* Ca2Zn2SiGe (space group P-6m2), neutral Ca vacancy, 24-atom cell: DFT (LDA) mean density of states in a window of roughly ±0.4 eV centred on EF 0.402 states/eV per atom
* Mn2GeS4 (space group I41/amd): DFT (r2SCAN) mean density of states in a window of roughly ±0.4 eV centred on EF 0.523 states/eV per atom, spin polarisation near the Fermi level 20.26 %, largest single-site spin moment (m_max) 3.672 μ_B [measured: Mn2GeS4 (orthorhombic, Pnma): ordered moment = 4.7 μB (for Mn, 4.2 K)]
* (010)-oriented Ca2N2S surface (space group No. 15), 3.9 Å thick: TM electron affinity χ 2.81 eV
* WRh2Cu (space group I4/mmm): DFT-PBEsol enthalpy of formation -0.16 eV per atom
* YSc4In3N8 (space group No. 6), C_N (site 5 of 8), 1 in every 16 substituted: DFT (r2SCAN) cell length a 5.662 Å, lattice constant b 3.274 Å, unit-cell edge length c 10.82 Å, average of the 6 shortest interatomic distances from the doping site 2.313 Å, change in cell volume per atom 0.794 %
* (11-20)-oriented HgZn2S2Se surface (space group No. 156), 4.0 Å thick: DFT (r2SCAN) VBM depth below vacuum 6.09 eV
* NiWO4 (space group No. 13), Pd_Ni, doped with 12.5% palladium: vdW-DF (remark: not the ground state) total magnetization of the cell 12 μ_B, largest single-site spin moment (m_max) 1.558 μ_B
* Cu3VS2Te2 (space group No. 35), Ag_Cu (site 2 of 2), 1 in every 12 substituted: hybrid DFT (HSE06) computed largest gap near EF 1.300 eV, computed E_LUMO − E_HOMO 1.300 eV
* Ti5Al11 (space group No. 99), neutral V_Al (site 5 of 7), Ti-rich case, periodic cell with 32 atoms: hybrid DFT (HSE06) (remark: doubtful: it includes the strain energy of another functional's geometry) defect formation energy 2.11 eV
* GaBAl3N5 (space group Cm): MS-B86bl (remark: doubtful: the cell and its end members may not have kept one structure) ΔH_mix relative to Ga2Al3N5 (Imm2) and B2Al3N5 (Imm2) 34.98 meV/atom
* AgGaTe2 (space group R3m): PBEsol+D3 mean density of states in a window of roughly ±0.2 eV centred on EF 0.258 states/eV per atom, ⟨vF⟩ 3.394 10⁵ m/s
* Pt5Pd4 (space group Immm), (001) surface, 5.8 Å film: DFT (r2SCAN) mean NN distance 2.720 Å, height difference between the highest and lowest nuclei in the film 3.940 Å, minimum nearest-neighbour distance 2.698 Å